Computed values

amorphous indium gallium zinc oxide with an atomic ratio of In:Ga:Zn = 2:1:1, O atom (bonded to 4 In; 3.55 Å from the defect) at an O vacancy with one H 2.3 Å away (charge -1; as H on metal; the missing O was bonded to 1 In and 2 Ga; the metals nearest to the vacant site are Ga at 1.7 Å, In at 1.7 Å, Ga at 2.2 Å, Zn at 3.2 Å and In at 3.2 Å) by LAK on r2SCAN geometries (remark: such values missed their lab check; a learned potential made the glass; it may ionize in a larger cell; metals trap two of the electrons, and in HSE06 such forms are almost never as stable as charge +1) => quadrupole coupling C_Q of ¹⁷O -2.36 MHz
amorphous indium gallium oxide with an atomic In:Ga ratio of 2:1, O atom (of a hydroxyl; neighbours In at 2.23 Å (which has 6 O), In at 2.26 Å (5 O); H at 0.971 Å; 0.97 Å from the defect) at interstitial H (charge +1; as a hydroxyl; nearest metals In at 2.6 Å, In at 2.6 Å, In at 2.8 Å, Ga at 2.8 Å and Ga at 3.0 Å), 1 eV broadening, energies calibrated against the measured ZnO peak by r2SCAN with a full core hole (remark: such values missed their lab check; a learned potential made the glass) => onset of the O K-edge absorption (where the cross-section reaches 0.25 Mb) 532.68 eV, centroid of the O K-edge absorption (over 528 to 548 eV) 538.80 eV, peak energy of the O K-edge absorption (1st of 3 peaks) 535.1 eV, peak energy of the O K-edge absorption (2nd of 3 peaks) 538.7 eV, peak energy of the O K-edge absorption (3rd of 3 peaks) 546.1 eV
lone F ad-atom on Ru(10-10) by PBEsol => distance to the nearest Ru atom (at the easiest hop's saddle) 1.92 Å, height above the clean surface's outermost atom (at the easiest hop's saddle) 1.91 Å, Bader charge (at the easiest hop's saddle) -0.59 e, magnitude of its Hirshfeld spin moment (at the easiest hop's saddle) 0.00 μB
quartz (silica) (P3221, trigonal), hafnium dopant on a silicon site complexed with interstitial fluorine (Hf(Si)–F(i)), M_tot = 0 μ_B at q = +1, M_tot = 1 μ_B at q = 0, metastable state at q = +1 by DD-r2SCAN (remark: the same atoms are lower as another defect; a lower electronic state was found; one vibration describes it poorly; from an extrapolated curve; such barriers missed their lab check, and real ones can be far lower) => classical capture barrier from the configuration-coordinate curves (electron capture at charge +1) 0.68 eV
amorphous Ga-Zn oxide (Ga:Zn = 1:2), Zn atom (bonded to 3 O; to 4 O without the defect; 2.55 Å from the defect) at an O vacancy holding one H (charge +1; as H on metal; the missing O was bonded to 1 Ga and 3 Zn; nearest metals Ga at 1.9 Å, Zn at 2.0 Å, Zn at 2.5 Å, Zn at 2.6 Å and Zn at 3.5 Å) by r²SCAN (remark: not checked against measurements; a learned potential made the glass; without the cell's charged background, about 0.2 eV higher per unit of positive charge; with the core hole its sign may differ) => initial-state Zn 1s binding-energy shift (relative to its element's mean in the defect-free film) 0.60 eV, initial-state Zn 1s binding-energy shift (relative to the same atom without the defect) 0.36 eV
gaseous SeCl(SH), name: chloro(sulfanyl)selenium by G0W0@ωB97X-D3(BJ)//ωB97X-D3(BJ) (remark: not checked against measurements) => binding energy of occupied level 8 (counted from the highest, with levels of like energy grouped) 20.7 eV, binding energy of occupied level 9 (counted from the highest, with levels of like energy grouped) 24.1 eV, binding energy of occupied level 10 (counted from the highest, with levels of like energy grouped) 26.2 eV
GaAlAs2 (P-4m2) with Be on 6.25% of the Ga sites (6.8×10²⁰ cm⁻³), ordered alloy, periodic array of neutral dopants, at the undoped r2SCAN lattice, no spin-orbit coupling by LAK on r2SCAN geometries (remark: not checked against measurements) => Fermi level below the valence band edge (undoped host with as many holes in rigid bands) 0.185 eV, density of states at the Fermi level (undoped host with as many holes in rigid bands) 5.9e+21 per eV per cm³
amorphous indium zinc oxide with an atomic In:Zn ratio of 1:5, Zn atom (bonded to 4 O; to 5 O without the defect; 2.40 Å from the defect) at an O vacancy (charge +2; the missing O was bonded to 2 In and 2 Zn; nearest metals Zn at 2.3 Å, Zn at 2.4 Å, In at 2.4 Å, In at 2.7 Å and Zn at 2.9 Å) by r²SCAN (remark: not checked against measurements; a learned potential made the glass; without the cell's charged background, about 0.2 eV higher per unit of positive charge; with the core hole its sign may differ) => initial-state Zn 1s binding-energy shift (relative to its element's mean in the defect-free film) 0.12 eV, initial-state Zn 1s binding-energy shift (relative to the same atom without the defect) 0.55 eV
fluorinated monoclinic ZrO2(001), with 7.5 bridging F per nm², after replacing 3.7 O per nm² by 2 F each, reaction O(surface) + F2(g) → 2 F(surface) + 1/2 O2(g), 1.07 nm^2 surface supercell by r2SCAN+rVV10 (remark: not checked against measurements) => mean reaction energy (from zero up to this coverage) -4.89 eV
GaN(0001) surface with 3/4 ML NH2 and 1/4 ML NH3 atop the surface Ga atoms, etch step *Ga + *NH2 + HF(g) + H2O(g) → *Ga-F + H2O(g) + NH3(g) (HF turning NH2 into NH3, with H2O as the proton's relay), 1.05 nm^2 surface supercell by HSE06-D3(BJ)//r2SCAN+rVV10 (remark: not checked against measurements; the polar slab has an unscreened field) => activation barrier (from an intermediate) 1.46 eV, transition-state energy (relative to the separated reactants) 0.16 eV, reverse barrier (from an intermediate) 0.77 eV
amorphous indium gallium zinc oxide with an atomic ratio of In:Ga:Zn = 3:2:1, O vacancy with one H 2.8 Å away (charge 0; as H on metal; the missing O was bonded to 1 In, 1 Ga and 2 Zn; the metals nearest to the vacant site are Ga at 2.0 Å, In at 2.0 Å, Zn at 2.2 Å, Zn at 2.5 Å and In at 3.6 Å) by r²SCAN (remark: not checked against measurements; a learned potential made the glass; it may ionize in a larger cell; this form is never the stable one in HSE06) => standard deviation of the whole ESR pattern from In, Ga and H hyperfine splittings 212.1 mT, standard deviation of the whole ESR pattern from In, Ga and H hyperfine splittings (without the nucleus that adds most) 34.1 mT, participation ratio of the spin (as a share of a cell of about 170 atoms) 0.064
2H-molybdenum disulfide (P63/mmc, hexagonal), oxygen dopant on a sulfur site complexed with a titanium dopant on a molybdenum site (OS–TiMo), 2H polytype, at the measured lattice, charge 0, atom: Ti with 1 O at 2.00 Å and 5 S at 2.42 to 2.44 Å, part of the defect by r²SCAN => Bader charge of Ti (ground state) 1.70 e
clean (110) surface of GaAs, reaction H2O(g) → OH* + H* (dissociative adsorption; OH goes to the Ga atom and H to the As atom) at two bonded surface atoms (bare Ga and bare As), periodic surface cell, 1.35 nm² by rev-vdW-DF2//r2SCAN+rVV10 (remark: not checked against measurements) => adsorption energy before reaction (negative if bound) -0.80 eV, reaction energy (from the separated reactants to the product) 0.08 eV, reaction energy (from the separated reactants to the product, at the best site found) -0.35 eV
the reaction Cu(hfac)(vtms)(g) + 8/3 NH3(g) → Cu(s) + vtms(g) + 3/2 C2H2(g) + 2 CO(g) + 4/3 N2(g) + 6 HF(g), hfac: hexafluoroacetylacetonate, vtms: vinyltrimethylsilane, SiC5H12 by ωB97M(2) with measured sublimation enthalpies (remark: the same calculation in ωB97M-V missed its lab check) => reaction enthalpy at 298 K 2.84 eV
second transition state in the aqueous cleavage of the Ge-Ge bond of Ge(OGeH3)(GeH3)2-GeH3 (a cluster model of germanium under its native oxide) by HF, 3 further explicit waters, etchant at 1 mol/L, direct path with no adduct; at this point: H transfer by B3LYP-D4/C-PCM => Ge-Ge distance (bond to the leaving group) 4.029 Å, magnitude of the imaginary frequency 762 cm-1
ordered Mg0.125Zn0.875Se (F-43m, cubic), gadolinium dopant on a magnesium site (GdMg), ordered alloy by r2SCAN with HSE06 band edges (remark: this method missed its lab check) => highest stable charge 1 e, lowest stable charge 0.00 e
alpha-alumina (R-3c, rhombohedral), gallium dopant on an aluminum site complexed with an aluminum vacancy (GaAl–VAl), charge -1, spin 1, about C1 symmetry, nucleus: Ga with 6 O at 1.81 to 2.19 Å, part of the defect, 6.56 Å from the atom with the most spin by DD-PBE0 on HSE06 geometries (remark: the isotropic part lacks core polarization) => isotropic ⁶⁹Ga hyperfine coupling a -1.12 MHz, axial ⁶⁹Ga hyperfine coupling b (A∥ = a + 2b) 0.12 MHz
step [CH3][N]1[Si]2[N]([CH3])[C]12[CH3]* -> cyclo[C(CH3)(NCH3)N(CH3)Si]* on Ni(111) by rev-vdW-DF2 (remark: further bonds break past the saddle) => Si-N distance in the transition state (breaking bond) 2.56 Å, magnitude of the transition state's imaginary frequency (rigid slab) 76 cm-1, net Bader charge on the adsorbate in the transition state 0.66 e, zero-point correction to the forward barrier 0.00 eV
zinc blende indium phosphide, phosphorus-on-indium antisite defect complexed with interstitial hydrogen (P(In)–H(i)), charge +1, C3v symmetry, local vibrational mode: the highest of 9 found about its light atoms, mainly a stretch of P-H by r²SCAN (remark: further local modes may be missing) => harmonic wavenumber 2335 cm-1, harmonic wavenumber (64-site cell, one k-point) 2324 cm-1, harmonic wavenumber (D in place of the defect's H) 1674 cm-1
reaction Ti(CH3)2Cp2* → Ti(CH3)Cp2* + CH3* on Si-terminated C54-TiSi2(111) precovered with 5.5 I per nm², cell cross-section 1.82 nm^2 by harmonic transition-state theory on RPBE//rev-vdW-DF2 (remark: the surface itself rearranges; no saddle, and the path may rise further; may be too fast, as any rise to the separated fragments isn't counted; the reactant is unbound in this method, so this means little) => log10 of the forward rate constant in s⁻¹ (200 °C) 4.6, log10 of the forward rate constant in s⁻¹ (300 °C) 5.8, log10 of the forward rate constant in s⁻¹ (400 °C) 6.7
zirconium diboride (P6/mmm, hexagonal), carbon trapped by the boron vacancy, C coordinated by 3 B, vacancy formation energy included, C from CH4 releasing H2, removed B referenced to elemental B by PBEsol on rescaled r2SCAN geometries (remark: not checked against measurements) => solution energy (without zero-point energy) 2.95 eV, solution energy (with zero-point energy from r2SCAN) 2.40 eV
Si(CH2)(CH3)3 + CHF3 abstraction channel of the gas-phase Si(CH3)4 + CF3 reaction by ωB97X-D3(BJ) => reaction entropy at 298 K and 1 bar 27.9 J/(mol K), zero-point contribution to the reaction enthalpy -1.7 kJ/mol
bilayer of MoSiGeN4 (N-Ge-N-Mo-N-Si-N from the bottom) on MoSiGeN4 (N-Si-N-Mo-N-Ge-N from the bottom) in AbBcBbA CbBaBbC stacking, bottom-up stacking notation, uppercase anions by optB86b-vdW (remark: not checked against measurements) => energy relative to AbBcBbA BaAcAaB stacking 30.74 meV per unit cell, interlayer spacing between the facing atomic planes 2.964 Å, interlayer shear mode of rigid layers 11.0 cm-1, interlayer breathing mode of rigid layers 27.9 cm-1
formation of Hhfac* and NH2* from hfac* and NH3* on Ir(100), Hhfac: hexafluoroacetylacetone (enol), hfac: hexafluoroacetylacetonate by harmonic transition-state theory on r2SCAN+rVV10//rev-vdW-DF2 (remark: the same calculation in rev-vdW-DF2 missed its lab check on barriers; a lower minimum lies just before the saddle) => log10 of the forward rate constant in s⁻¹ (200 °C, per site at unit coverages) 2.5, log10 of the forward rate constant in s⁻¹ (300 °C, per site at unit coverages) 4.1, log10 of the forward rate constant in s⁻¹ (400 °C, per site at unit coverages) 5.3
aqueous [Rh(C2O4)(H2O)4]⁺, octahedral, singlet, ligand bound by 2 carboxyl O; ligand, in any protonation state: oxalate by ωB97M-V/SMD//B3LYP-D4 with no outer waters => HOMO energy -10.214 eV, LUMO energy (may be a diffuse state) -0.214 eV, continuum solvation energy -483.1 kJ/mol, dipole moment (about the center of mass) 19.84 D
otherwise H-covered Si(110), band of the Ge-Si stretch of SiH bonded to two Cl and Ge (one mode per cell) at the reacting site after the step SiHCl3(g) → SiHCl2* + Cl* (at two bonded surface atoms (bare Ge and bare Ge)), 1.3 nm² cell by r2SCAN+rVV10 (remark: the product may have lower forms) => harmonic wavenumber 331 cm-1, harmonic wavenumber with D in place of H 321 cm-1
titanium nitride (Fm-3m, cubic), ordered substitutional alloy with B occupying 1/8 of the N sites, neutral Ti8N7B cell of symmetry Fm-3m, in tension along [100], other stresses relaxed by PBEsol => true tensile stress (at 1% tensile strain) 5.26 GPa, true tensile stress (at 2.5% tensile strain) 12.1 GPa, true tensile stress (at 5% tensile strain) 21.1 GPa, true tensile stress (at 7.5% tensile strain) 27.3 GPa, true tensile stress (at 10% tensile strain) 31.1 GPa, true tensile stress (at 12.5% tensile strain) 32.7 GPa
gas-phase reaction ZrCl4 + HBr → ZrBrCl3 + HCl by ωB97M-V//ωB97X-D3(BJ) (remark: this method missed its lab check on transition metals' reaction enthalpies) => reaction enthalpy at 298 K 1.8 kJ/mol, Gibbs energy of reaction at 100 °C and 1 bar -1.3 kJ/mol, Gibbs energy of reaction at 200 °C and 1 bar -2.0 kJ/mol, Gibbs energy of reaction at 300 °C and 1 bar -2.6 kJ/mol, Gibbs energy of reaction at 400 °C and 1 bar -3.2 kJ/mol
rutile TiO2 (P42/mnm), Al on Ti's site next to interstitial H, charge 0, C1 symmetry, local vibrational mode: the highest of 2, mainly a stretch of O-H by RPBE at r2SCAN's lattice (remark: the perfect host has unstable modes in r2SCAN) => harmonic wavenumber 3469 cm-1
ordered Hf0.5Zr0.5O2 (Pc, monoclinic), tungsten dopant on a hafnium site complexed with an yttrium dopant on a hafnium site (WHf–YHf), alloy with ordered site occupancies, energetically preferred defect structure taken separately for each charge by DD-r2SCAN (remark: not checked against measurements) => relaxation volume (charge -1, Fermi level at the valence band top) 5.1 Å³, relaxation volume (charge -1, Fermi level at the conduction band bottom) 2.9 Å³
clean Si(001)-(2×1) under +3.0% biaxial strain, reaction In (second layer) + Si (top layer) → In (top layer) + Si (second layer) (direct exchange between the top two layers; the two bonded atoms swap places directly, with no adatom or vacancy to help), periodic surface cell, 2.51 nm² by transition-state theory on rev-vdW-DF2//r2SCAN+rVV10 (remark: not checked against measurements; a bare dimer is flat rather than buckled in some state; its electronic state is in doubt; on this stretched face a flat dimer may be lower) => log10 of the rate constant of crossing the barrier in s⁻¹ (400 °C) 7.0, log10 of the rate constant of crossing the barrier in s⁻¹ (600 °C) 8.5, log10 of the rate constant of crossing the barrier in s⁻¹ (800 °C) 9.4, log10 of the rate constant of crossing the barrier in s⁻¹ (1000 °C) 10.1
ordered Mg0.5Zn0.5O (Pmc21, orthorhombic), cadmium dopant on a zinc site (CdZn), ordered alloy by r2SCAN with HSE06 band edges (remark: a further charge may be stable) => only stable charge 0.00 e